Q: What does r²SCAN give for Tl2AlCr2S6 (space group C2/m)?
A: The aluminum site moment is 0.03 μB and the chromium site moment is 2.69 μB.

Q: What does r²SCAN give for Mn₄Co₈GeSi₃ (space group #166)?
A: The germanium site moment is -0.04 μB.

Q: What does r2SCAN+U give for CsCdNpI6 (space group C2)?
A: The neptunium site moment is 3.87 μB.

Q: What does r²SCAN give for Ni3Ir2Zn2 (space group C2/m)?
A: The iridium site moment is 0.43 μB.

Task: estimate the r2SCAN+rVV10 result for TlPa₂Cl₈ (space group #2).
Answer: protactinium site moment 1.33 μB

Task: estimate the r²SCAN result for Y₃Co₆Ga₂ (space group #229).
Answer: yttrium site moment -0.13 μB, cobalt site moment 1.50 μB and gallium site moment -0.04 μB

Task: estimate the r²SCAN result for SrNbSi2O7 (space group C2).
Answer: niobium site moment 0.47 μB

Q: What does r2SCAN+U give for SrCaNiF₆ (space group #163)?
A: The nickel site moment is 1.76 μB.

Q: What does r2SCAN+U give for tetragonal cerium niobate?
A: The cerium site moment is 0.95 μB.

Task: estimate the r2SCAN+U result for NaCoAsO₄ (space group #148).
Answer: cobalt site moment 2.62 μB

Q: What does r2SCAN+rVV10 give for LaMnSb₃ (space group #57)?
A: The manganese site moment is 3.64 μB.

Q: What does r2SCAN+U+rVV10 give for Tl₂NiBr₆ (space group #225)?
A: The nickel site moment is 1.04 μB and the bromine site moment is -0.12 μB.

Task: estimate the r²SCAN result for Fe₄NiIr₇ (space group #164).
Answer: nickel site moment 0.87 μB

Q: What does r²SCAN give for La₂YB₁₀O₁₉ (space group #5)?
A: The lanthanum site moment is 0.16 μB and the yttrium site moment is 0.15 μB.

Q: What does r2SCAN+U give for Rb3Li2VF8 (space group P-3m1)?
A: The vanadium site moment is 1.54 μB.

Q: What does r2SCAN+U give for Fr₂LiCrF₆ (space group #164)?
A: The chromium site moment is 2.40 μB.